First-principles data

With r2SCAN, we obtain for a calcium dopant on an indium site (Ca_In) in rock-salt indium(II) selenide (1 in 16) a substitution energy of -3.12 eV. Calculations on Br substituting for O in delafossite CuAlO2 (space group R-3m) (1 in 14) with r2SCAN+D3(BJ)-ATM yield a substitution energy of 6.83 eV. With rev-vdW-DF2, we obtain for an iridium dopant on an indium site (Ir_In) in orthorhombic indium orthovanadate (space group Cmcm, No. 63) (1 in 6) (remark: doubtful: it includes the strain energy of another functional's geometry) a substitution energy of 2.63 eV. With r2SCAN, we obtain for a phosphorus dopant on a sulfur site (P_S) (site 2 of 3) in rhombohedral Cd₃Zn₄S₃Te₄ (space group R3m, No. 160) (1 in 9) a substitution energy of 1.87 eV. With MACE-MPA-0 (machine-learned potential), we obtain for a platinum dopant on a tantalum site (Pt_Ta) in M-gadolinium orthotantalate (1 in 4) a substitution energy of 10.10 eV. With vdW-DF-cx, we obtain for an indium dopant on an aluminum site (In_Al) in tetragonal zinc aluminum telluride (space group P4̄2m, No. 111) (1 in 8) (remark: doubtful: it includes the strain energy of another functional's geometry) a substitution energy of 0.39 eV. Calculations on a cadmium dopant on a tantalum site (Cd_Ta) in A15 Ta₃Sn (1 in 24) with r2SCAN yield a substitution energy of 1.08 eV. Calculations on a cobalt dopant on a copper site (Co_Cu) in tetragonal copper monoxide (space group P4₂/mmc, No. 131) (1 in 16) with HSE06 (remark: doubtful: it includes the strain energy of another functional's geometry) yield a substitution energy of -10.71 eV. With TM, we obtain for a nickel dopant on a calcium site (Ni_Ca) in monoclinic calcium monoaluminate (space group P2₁/m, No. 11) (1 in 4) (remark: doubtful: it includes the strain energy of another functional's geometry) a substitution energy of 6.18 eV. Calculations on an antimony dopant on a mercury site (Sb_Hg) in orthorhombic HHgOF (space group P2₁2₁2₁, No. 19) (1 in 8) with r2SCAN+rVV10 yield a substitution energy of -1.29 eV. With PET-OMAD-S (machine-learned potential), we obtain for a selenium dopant on an arsenic site (Se_As) in orthorhombic InGa₅P₄As₂ (space group C222, No. 21) (1 in 4) a substitution energy of -0.31 eV. With r2SCAN+rVV10, we obtain for a chlorine dopant on a tellurium site (Cl_Te) (12-fold site) in keithconnite (Pd₂₀Te₇) (1 in 14) a substitution energy of 1.40 eV. Calculations on As substituting for S (next to 3 Cu and 1 Ge) in Cu2GeS3 (space group Imm2) (1 in 15) with r2SCAN yield a substitution energy of 1.36 eV. With HSE06+D3(BJ), we obtain for a palladium dopant on a silicon site (Pd_Si) in orthorhombic silicon(IV) selenide (1 in 16) (remark: doubtful: it includes the strain energy of another functional's geometry) a substitution energy of 2.78 eV. Calculations on a sulfur dopant on a phosphorus site (S_P) in monoclinic K₂NaInP₂ (space group C2/c, No. 15) (1 in 8) with PBEsol yield a substitution energy of -0.59 eV. With AM05, we obtain for an indium dopant on a tin site (In_Sn) in trigonal URuSn (space group P31m, No. 157) (1 in 9) (remark: doubtful: it includes the strain energy of another functional's geometry) a substitution energy of 0.66 eV.